Task: estimate the DFT (r2SCAN) result for Fe5O6Cl3 (P-3m1).
Answer: atomic volume 17 Å^3/atom

Q: What does r2SCAN+rVV10, under hydrostatic pressure give for TlHg2SbTe4 (R-3m)?
A: The bulk modulus under hydrostatic pressure is 38 GPa.

Task: estimate the hybrid DFT (HSE06) result for WTeS (R3m).
Answer: calculated bandgap energy 0.7 eV

Q: What does r2SCAN+U give for RbCoCrF6 (F-43m)?
A: The net spin moment is 0.7 μB/atom.

Task: estimate the hybrid DFT (HSE06) result for BCl3 (P63/m).
Answer: calculated minimum direct band gap 6.29 eV

Task: estimate the DD-r2SCANH with spin-orbit coupling result for BaClF (Pnma).
Answer: DD-r2SCANH minimum direct gap minus fundamental gap 0.00 eV

Q: What does DFT (r2SCAN) give for ordered ZrSb0.5P0.5 (P63/mmc)?
A: The shear elastic modulus is 73 GPa and the tensile modulus is 182 GPa.

Q: What does DFT (r2SCAN) give for LiAgSnF6 (P-31c)?
A: The ΔHf is -2.5 eV per atom.

Task: estimate the r2SCAN+U result for Cs2CaMnF6 (P4/mmm).
Answer: highest magnetic moment on any atom 4.24 μB, magnetisation μ0M 0.00 T and ferromagnetic stabilization energy relative to the lowest competing magnetic order -12.9 meV per magnetic atom

Task: estimate the PBEsol+U result for LaCoO3 (P-1).
Answer: high-frequency dielectric constant ε∞ 9.29, minimum optical phonon frequency at q = 0 77 cm⁻¹ and top of the phonon spectrum at Γ with the LO–TO correction applied 672 cm⁻¹

Q: What does DFT (r2SCAN) give for BaPdTe (P213)?
A: The ΔHf is -1.2 eV per atom.

Task: estimate the DFT (PBE) result for Ta2Ni6B7 (P-3).
Answer: ΔHf -0.4 eV per atom

Q: What does DFT (r2SCAN) give for LaB4N5 (P21)?
A: The atomic volume is 11 Å^3/atom.

Task: estimate the diffusion Monte Carlo on cohesion (with LDA's fixed nodes) result for KNaMg2F6 (Fm-3m).
Answer: DMC cohesive energy 4.56 eV per atom

Q: What does r2SCAN+U fit to orders, mean field give for Mn2VO6 (P42/mnm) (transition: Curie)?
A: The mean-field estimate of the Curie point from Jij fitted to spin-configuration energies is 278 K.

Q: What does DFT (r2SCAN) give for AlPO4 (I-4)?
A: The ρ is 2.20 g cm⁻³, the energy above the convex hull of competing phases is 7 meV/atom and the cohesive energy Ec is 5.91 eV per atom.
In the lab, AlPO4 (P3121) shows a density of 2.57 g/cm³ (printed as specific gravity).

Task: estimate the DFT (PBE) result for M-type YTaO4.
Answer: net spin moment 0.0 μB/atom

Q: What does r2SCAN+U give for LiMnSbO4 (P4/nmm)?
A: The ρ is 5.04 g cm⁻³.

Q: What does r2SCAN+rVV10 give for Ga2HfCl6 (P-31m)?
A: The atomic volume is 29 Å^3/atom.

Q: What does r2SCAN+U+rVV10 give for Cs3MgMn2Cl9 (R3m)?
A: The atomic volume is 27 Å^3/atom.

Task: estimate the DFT (r2SCAN) result for zircon-type LuPO4 (I41/amd).
Answer: r2SCAN high-frequency relative permittivity 3.16

Task: estimate the hybrid DFT (HSE06) result for KCaBr3 (Pnma).
Answer: calculated bandgap energy 6.0 eV

Q: What does DFT (r2SCAN) give for MnPtBe (P-62m)?
A: The calculated bandgap energy is 0.0 eV.

Q: What does r2SCAN+rVV10 give for ordered YBr0.5Cl2.5 (Pm)?
A: The ΔHf is -2.6 eV per atom.

Q: What does DFT (r2SCAN) give for CsReF6 (P-1)?
A: The ΔHf is -2.7 eV per atom.

Task: estimate the DFT (r2SCAN) result for TaVC2 (P4/mmm).
Answer: net spin moment 0.0 μB/atom

Q: What does DFT (r2SCAN) give for ScPt2Be (Amm2)?
A: The ΔHf is -0.9 eV per atom.

Task: estimate the r2SCAN+rVV10 result for Cs2PtS2 (Immm).
Answer: net spin moment 0.0 μB/atom

Task: estimate the DFT (r2SCAN) result for HfFeRh2 (Fm-3m) (remark: the magnetic order is undecided).
Answer: highest magnetic moment on any atom 3.39 μB, magnetisation μ0M 0.76 T, absolute DOS spin polarization at EF 71 % and ferromagnetic stabilization energy relative to the lowest competing magnetic order 2 meV per magnetic atom

Q: What does hybrid DFT (HSE06) give for RbBi2AuO4 (C2)?
A: The net spin moment is 0.0 μB/atom.

Task: estimate the DFT (r2SCAN) result for thiospinel CoRh2S4 (Fd-3m).
Answer: calculated bandgap energy 0.5 eV

Q: What does DFT (PBE) give for LuPt2Sn (P63/mmc)?
A: The net spin moment is 0.0 μB/atom.